{"formula": "Ag3CuIn4Te8 (silver copper indium telluride)", "sg": "No. 81", "xc": "r2SCAN+rVV10", "energy above hull (E_hull) [meV/atom]": 5, "cohesive energy [eV atom⁻¹]": 3.09, "theoretical density [g/cm^3]": 5.96, "ΔHf (incl. SOC) [eV atom⁻¹]": -0.316}